First-principles data

According to transition-state theory on optB88-vdW//r2SCAN+rVV10, the reaction [CH3S]* + MoCl5 → Cl* + [CH3S]MoCl4* at a full inhibitor layer of methanethiol (bound by MeSH → CH3S* + ½ H2; 6.2 per nm²), less one molecule per cell, on TiN (100), bare (1.78 nm² periodic slab, gas held at 10 Pa) (remark: not checked against measurements; from a constrained structure, not a true saddle; its electronic state is in doubt; the adsorbed precursor is ionized, so this holds only at about one per cell; the top may be a constrained point on the way into the layer; with estimated vibrations) has a log10 of the rate constant from the adsorbed state in s⁻¹ at 400 °C of 10.0.